[PET-OMat-S (machine-learned potential)] cubic RbKHgTe (F-43m, No. 216): Hill shear modulus = 7.82 GPa, polycrystalline Young's modulus (Hill) = 19.58 GPa, C11 = 22.01 GPa, C12 = 8.77 GPa, C44 = 8.74 GPa, polycrystalline Poisson's ratio ν (Hill average) = 0.252
[r2SCAN] trigonal Hg2Mg4SeTe5 (P3m1, No. 156): calculated minimum direct band gap = 0.283 eV
[r2SCAN] monoclinic MgTiF6 (C2/m, No. 12) (remark: without LO-TO splitting): highest optical phonon frequency at Γ = 681 cm⁻¹
[optB88-vdW] trigonal ZrHf2S3Se3 (P3m1, No. 156): calculated energy band gap = 0.60 eV